Formula & Space group & Case & Method & Remark & Result \\
\hline
Ti substituting for Si in a stack of amorphous SiO$_{2}$ sandwiched between Mo(110) electrodes, with 1.8 nm⁻² of excess O & - & 2.5 Å from the electrode's outer plane at interface 1, at a site bonded to 4 O, 8.9×10¹³ per cm² & r²SCAN & one site in one model; includes another atom's leaving its site & number of Bader electrons that the electrode gains from the defect -0.49; length of the Ti atom's shortest bond, to O 1.87 Å; Bader charge of the Ti atom 1.76 e \\
isolated neutral K–Hf diatomic system & - & lowest electronic state found, relative to the separate atoms & scalar-relativistic r²SCAN & not checked against measurements; lacks spin-orbit coupling, which matters here & interaction energy (1.6 Å apart) 14.08 eV; interaction energy (1.8 Å apart) 6.704 eV; interaction energy (2 Å apart) 3.244 eV; interaction energy (2.2 Å apart) 1.566 eV; interaction energy (2.4 Å apart) 0.675 eV; interaction energy (2.6 Å apart) 0.162 eV \\
NH$_{2}$/NH-terminated β-Si$_{3}$N$_{4}$(0001) (6.0 NH$_{2}$ nm⁻², 6.0 NH nm⁻²) & - & reaction N-H* + Ti(NMe2)4 → N-Ti(NMe2)3* + HNMe2 (first ligand exchange), 1.50 nm² cell & r²SCAN+rVV10 & this method missed its lab check on barriers & activation barrier (from the adsorbed state) 1.20 eV; transition-state energy (relative to the separated reactants) 0.33 eV; reverse barrier (from the adsorbed products) 0.46 eV \\
lone yttrium adatom on suspended monolayer 1H-MoS$_{2}$ with one oxygen dopant replacing an S atom of the upper face & - & at the transition state for passing through & r²SCAN+rVV10 & - & shortest Y-Mo distance 2.50 Å; deformation energy of the sheet 8.45 eV \\
H-adsorbed hcp Ru(10-10) surface with one H adatom per surface cell & - & cut with its top layer 0.78 Å above the next, 92 Å² surface cell & r²SCAN + Boltzmann transport & this method missed its lab check & diffuseness 1 - p of electron scattering (share of drift momentum lost, 0 if specular) 0.553; added resistivity times thickness per surface of a thick film (averaged over current directions) 3.74 μΩ cm nm; added resistivity times thickness per surface of a thick film (current along [1-210]) 4.40 μΩ cm nm; added resistivity times thickness per surface of a thick film (current along [0001]) 3.06 μΩ cm nm; diffuse-scattering cross-section per defect 9.1 Å²; rise in resistivity times thickness over the clean surface's, scaled to one defect per nm² 0.62 μΩ cm nm \\
monoclinic HfO$_{2}$ & P2$_{1}$/c & Sn–H complex (Sn$_{Hf}$–H$_{i}$), charge 0, spin 1/2, about C1 symmetry, nucleus: Hf with 7 O at 2.06 to 2.23 Å, 3.95 Å from the atom with the most spin & DD-PBE0 on HSE06 geometries & this charge is never the stable one; the isotropic part lacks core polarization & isotropic ¹⁷⁷Hf hyperfine coupling a 7.31 MHz; axial ¹⁷⁷Hf hyperfine coupling b (A∥ = a + 2b) 0.79 MHz \\
second transition state for Si-N bond cleavage in the silicon nitride cluster model Si(NH$_{2}$)F$_{2}$-N(SiH$_{3}$)$_{2}$ by HF in water & - & 3 further explicit waters, etchant at 1 mol/L, associative path; at this point: Si-O forms & ωB97M-V/SMD//B3LYP-D4 & - & Si-N Wiberg bond order (bond to the leaving group) 0.72; intrinsic atomic orbital charge on the central Si 1.94 e; intrinsic atomic orbital charge on the leaving N -1.34 e; Si-O Wiberg bond order (forming bond) 0.07 \\
unpassivated Ge(111)-2×2 surface with germanium adatoms & - & reaction SiH3CH3(g) → SiH2CH3* + H* (dissociative adsorption; SiH2CH3 goes to the Ge rest atom and H to the Ge adatom) at an adatom and the nearest rest atom (bare Ge and bare Ge), 1.66 nm² cell & r²SCAN+rVV10 & - & Si-Ge distance at the transition state (a bond that the reaction forms) 2.68 Å; H-Ge distance at the transition state (a bond that the reaction forms) 1.89 Å; Si-H distance at the transition state (a bond that the reaction breaks) 1.75 Å; lower bound on the transition state's imaginary frequency 293 cm-1 \\